* zinc-blende InAs [F-43m], Ca on In's site: DD-RSH-CAM nearest-neighbour distance dNN of Ca (neighbour: As), charge 0 2.77 angstrom, displacement of Ca from the lattice site in charge state 0 0.62 angstrom
* NH₂/NH-terminated β-Si₃N₄(0001) (6.0 NH₂ nm⁻², 6.0 NH nm⁻²), reaction N-H* + WF6 → N-WF5* + HF (first ligand exchange), slab model with a 1.50 nm² lateral cell: ωB97M-V//r2SCAN+rVV10 (remark: not checked against measurements; other bonds change too) adsorption energy before reaction (negative if bound) -1.00 eV, reaction energy ΔE, separated reactants → separated products -0.69 eV, energy change from separated reactants to products still adsorbed on the surface -0.66 eV, E_des (product) -0.04 eV
* wz-AlN with a cation-site Gd concentration of 8.33%, no applied stress, one SQS realization with cell contents Al₄₄Gd₄N₄₈: LDA (remark: the same calculation in r2SCAN+rVV10 missed its lab check) optical dielectric constant normal to the c-axis 4.84, optical dielectric constant along the c-axis 5.02
* Mo deposition via MoF₅(g) + 5/3 SiH₃CH₃(g) → Mo(s) + 5/3 SiF₃CH₃(g) + 5/2 H₂(g): CCSD(T) with measured sublimation enthalpies ΔrH(298 K) -8.32 eV
* polar orthorhombic (Pca21) HfO2 with Gd on 12.5% of the cation sites and compensating vacancies on 3.12% of the O sites, (001) film at -2% biaxial strain, one quasi-random Hf28Gd4O62 cell, single domain, axis 1 the long one and 3 along the polarization as counted from fluorite: r²SCAN (remark: not checked against measurements; functionals disagree widely) effective thin-film piezoelectric coefficient d33,f (substrate-clamped, along the surface normal) -0.63 pm/V
* free-standing (001) slab of monoclinic (P21/c) ZrO₂ with 6 cation layers, after adsorption of 2 HF per 27 Å² on each of the two surfaces: one-shot HSE06 on r2SCAN+rVV10 orbitals and geometries (remark: not checked against measurements) surface energy σ (mean of both faces, relative to the crystal and free HF at 0 K) -0.65 J/m^2, relative energy ΔE taking the bulk m-phase (P21/c) and isolated HF at 0 K as zero -181.6 meV per cation, total-energy change on adsorption per HF added to the pristine slab (negative if stabilizing) -1.781 eV
* zinc-blende Si₀.₅Ge₀.₅ [F4̄3m], complex formed by H in an interstitial position and a Si vacancy, an ordered alloy, charge 0, spin 1/2, about Cs symmetry, nucleus: Ge with 3 Si at 2.39 to 2.40 Å, with the most spin: HSE06 (remark: the isotropic part lacks core polarization) ⁷³Ge hyperfine principal value A1 (ordered by increasing magnitude) -133 MHz, ⁷³Ge principal hyperfine coupling constant of intermediate magnitude -133 MHz, ⁷³Ge principal hyperfine coupling constant (largest in magnitude) -199 MHz
* quartz (silica) [P3₂21], Fe replacing Si, charge -1, spin 5/2, about C2 symmetry, nucleus: Fe with 4 O at 1.83 to 1.84 Å, part of the defect and with the most spin: HSE06 (remark: transition-metal guests' couplings missed their lab check; the orbital term is left out, and may be large) principal value of A(⁵⁷Fe) closest to zero -19.5 MHz, principal component of the ⁵⁷Fe hyperfine tensor (second largest in magnitude) -19.5 MHz, principal ⁵⁷Fe hyperfine coupling constant of largest magnitude -19.7 MHz, core-polarization contribution to the ⁵⁷Fe isotropic hyperfine coupling constant -28.8 MHz
* aqueous equilibrium [MoO3(OH)]⁻ + C6H5NO2 ⇌ [MoO3(C6H4NO2)(H2O)]⁻, ligand, in any protonation state: picolinate: ωB97M-V/SMD//B3LYP-D4 with 12 explicit outer waters plus a DLPNO-CCSD(T) correction found without them (remark: not checked against measurements, and ωB97M-V/SMD's mean absolute error on binding constants is 1.8 log units) logarithmic equilibrium constant log K at 25 °C 4.6
* gas-phase ligand exchange Pt(MeCp)(CH3)3 + SiH2Cl2 → PtH(MeCp)(CH3)2 + SiHCl2CH3: ωB97X-D3(BJ) Pt–C interatomic distance for the bond that reacts in the first reactant 2.05 angstrom, MBO of the reacting Pt–C bond in reactant 1 0.95, Hirshfeld charge of Pt in the first reactant 0.49 e, length of the reacting Si–H bond in the second reactant 1.47 angstrom, Mayer bond order (MBO) of the reactive Si–H bond in the second reactant 0.94, Hirshfeld partial charge on the Si atom of the second reactant 0.35 e
* amorphous In-Ga-Zn oxide (In:Ga:Zn = 1:1:2), Ga atom (bonded to 5 O at 1.89 to 2.08 Å), defect-free, quenched sample 2: r2SCAN with semicore states (remark: such values missed their lab check; a learned potential made the glass) NQCC C_Q for Ga-71 -12.3 MHz
* non-crystalline In-Zn oxide of metal composition In:Zn = 1:1, O atom (neighbours Zn at 1.99 Å (which has 3 O), In at 2.08 Å (5 O), In at 2.11 Å (5 O), Zn at 2.42 Å (4 O); 2.39 Å from the defect) at an O vacancy (charge 0; the missing O was bonded to 1 In and 3 Zn; nearest metals Zn at 1.5 Å, Zn at 1.7 Å, Zn at 1.7 Å, Zn at 2.7 Å and In at 3.0 Å): HSE06 on r2SCAN geometries (remark: such values missed their lab check; a learned potential made the glass; it may ionize in a larger cell; includes a lasting rearrangement of the glass) ¹⁷O quadrupole coupling constant (C_Q) 3.44 MHz, EFG tensor asymmetry 0.36
* amorphous In-Ga-Zn oxide (In:Ga:Zn = 1:3:2), O atom (bonded to 1 In and 2 Ga at 1.82 to 2.36 Å), defect-free, quenched sample 4: HSE06 on r2SCAN geometries (remark: such values missed their lab check; a learned potential made the glass; the sign means little, as η is near 1) ¹⁷O quadrupole coupling constant (C_Q) -4.95 MHz
* H₃O⁺-promoted hydrolysis of the Si–N bond of the Si3N4 model cluster Si(NH₂)₂F-N(SiH₃)₂ in water, associative attack at 1 molar etchant, with 3 more water molecules included explicitly: LC-ωPBE-D3(BJ)/SMD//B3LYP-D4 (remark: this method missed its lab check) relative Gibbs energy of TS4 (Si-O bond forming, 25 °C, separated reactants = 0) -40.6 kJ mol⁻¹, ΔG for forming the fourth intermediate, an adduct, from the isolated reactants at 25 °C -59.6 kJ mol⁻¹, Gibbs free energy of the fifth transition state (3 H transfers) relative to the separated reactants at 25 °C -18.1 kJ mol⁻¹, Gibbs free energy of the fifth intermediate (adduct) relative to the separated reactants at 25 °C -65.7 kJ mol⁻¹, ΔG(isolated reactants → TS6) at 25 °C with the Si-N bond breaking in TS6 -47.3 kJ mol⁻¹, free energy of the product complex with respect to the isolated reactants at 25 °C -92.7 kJ mol⁻¹
* amorphous In-Ga-Zn-O (In:Ga:Zn = 10:1:1), In atom (bonded to 6 O; 3.82 Å from the defect) at interstitial H (charge -1; as H on metal; nearest metals In at 1.8 Å, In at 1.8 Å, In at 3.2 Å, In at 3.3 Å and In at 3.5 Å): r²SCAN (remark: such values missed their lab check, which had only other elements; a learned potential made the glass; usually not the lowest form at this charge; includes a lasting rearrangement of the glass) ¹¹⁵In NQCC (C_Q) -277 MHz, EFG tensor asymmetry 0.26
* free-standing (1̄11) slab of monoclinic (P21/c) HfO₂ with 5 cation layers, pristine surface, (2×1) cell: one-shot HSE06 on r2SCAN+rVV10 orbitals and geometries (remark: not checked against measurements) surface energy σ (mean of both faces) 1.13 J/m^2, total energy relative to the bulk m-phase (P21/c) 307.5 meV per cation